{"compound": "the gas-phase dissociative ionization e⁻ + B(GeH3)Cl2 → B(GeH3)Cl + Cl⁺ + 2 e⁻", "method": "ωB97M-V//ωB97X-D3(BJ)", "remark": "not checked against measurements", "thermochemical threshold energy at 0 K [eV]": 18.15}
{"compound": "the gas-phase dissociative ionization e⁻ + SiHI → SiH + I⁺ + 2 e⁻", "method": "B2GP-PLYP-D3(BJ)//ωB97X-D3(BJ)", "remark": "not checked against measurements", "thermochemical threshold energy at 0 K [eV]": 13.25}
{"compound": "gas-phase ion-pair formation e⁻ + SiMe3(OiPr) → SiMe3⁺ + OiPr⁻ + e⁻", "method": "PBE0-D3(BJ)//ωB97X-D3(BJ)", "remark": "not checked against measurements", "thermochemical threshold energy at 0 K [eV]": 9.43}
{"compound": "DEA reaction of an isolated Sn(SiH3) molecule yielding Sn⁻ and neutral SiH3", "method": "r2SCAN-D4//ωB97X-D3(BJ)", "remark": "not checked against measurements", "thermochemical threshold energy at 0 K [eV]": 0.73}
{"compound": "dissociative attachment reaction e⁻ + [MgF2]2(g) → MgF2⁻(g) + MgF2(g)", "method": "PBE0-D3(BJ)//ωB97X-D3(BJ)", "remark": "not checked against measurements", "thermochemical threshold energy at 0 K [eV]": 1.69}
{"compound": "the gas-phase dissociative electron attachment e⁻ + ZnEt(OSiMe3) → Zn(OSiMe3) + C2H5⁻", "method": "r2SCAN-D4//ωB97X-D3(BJ)", "remark": "not checked against measurements", "thermochemical threshold energy at 0 K [eV]": 3.22}
{"compound": "the gas-phase dissociative electron attachment e⁻ + TiCpBr3 → TiBr3⁻ + Cp", "method": "PBE0-D3(BJ)//ωB97X-D3(BJ)", "remark": "not checked against measurements", "thermochemical threshold energy at 0 K [eV]": 0.88}
{"compound": "the gas-phase dissociative electron attachment e⁻ + SnMe → Sn⁻ + CH3", "method": "B2GP-PLYP-D3(BJ)//ωB97X-D3(BJ)", "remark": "not checked against measurements", "thermochemical threshold energy at 0 K [eV]": 1.09}
{"compound": "electron-impact dissociative attachment of CH3CHF2 gas forming CH3CHF and F⁻", "system": "parent molecule: 1,1-difluoroethane", "method": "PBE0-D3(BJ)//ωB97X-D3(BJ)", "remark": "not checked against measurements", "thermochemical threshold energy at 0 K [eV]": 1.80}
{"compound": "the gas-phase ion-pair formation e⁻ + i-C4H10 → iPr⁺ + CH3⁻ + e⁻", "system": "parent molecule: isobutane", "method": "r2SCAN-D4//ωB97X-D3(BJ)", "remark": "not checked against measurements", "thermochemical threshold energy at 0 K [eV]": 10.83}
{"compound": "the gas-phase ion-pair formation e⁻ + Se(NMe2)(OH) → Se(NMe2)⁺ + OH⁻ + e⁻", "method": "CCSD(T)//ωB97X-D3(BJ)", "remark": "not checked against measurements", "thermochemical threshold energy at 0 K [eV]": 8.45}
{"compound": "gas-phase dissociative ionization e⁻ + ZrCpH → ZrH⁺ + Cp + 2 e⁻", "method": "CCSD(T)//ωB97X-D3(BJ)", "remark": "not checked against measurements", "thermochemical threshold energy at 0 K [eV]": 11.51}